Simulation summary

| formula | symmetry | theory | remark | hole eff. mass (directional harmonic avg.) [m_0] |
|---|---|---|---|---|
| LaLi₂CsI₆ | R3, rhombohedral | r2SCAN | doubtful | 1.603 |